Simulation summary

LiAg$_2$Ga in Fm$\bar{3}$m, #225, (110) facet, 8.8 Å film | DFT-PBEsol | work function φ: 4.15 eV
HfPt$_3$S$_3$Se$_5$ in Pm, #6, two-dimensional (2D) nanosheet, 1 layer | DFT (LDA) | computed smallest direct gap: 0.783 eV